Computed values

| Crystal | Symmetry | System | Method | Result |
|---|---|---|---|---|
| Mo2C | Pbcn | B interstitial (B_i), most favorable position, B surrounded by 6 Mo and 2 C atoms | r²SCAN | B vibrational energy ħω (lowest of three modes, frozen host lattice) 78 meV; B vibrational energy ħω (middle of three modes, frozen host lattice) 81 meV; highest vibrational mode energy ħω of B (host atoms fixed) 82 meV |
| NbSi2 | P6222 | B trapped at a vacancy of Nb, B in 4-fold Si coordination | r²SCAN | B vibrational energy ħω (lowest of three modes, frozen host lattice) 66 meV; B vibrational energy ħω (middle of three modes, frozen host lattice) 78 meV; highest vibrational mode energy ħω of B (host atoms fixed) 84 meV |
| IrO2 | P42/mnm | migration of the B interstitial, at the highest saddle for 3D diffusion, B coordinated by 2 O, host Ir displaced off lattice sites | r²SCAN | lower local-mode energy ħω_⊥ of boron transverse to the path (frozen host) 102 meV; higher B vibrational frequency ħω normal to the jump path in a rigid host lattice 128 meV |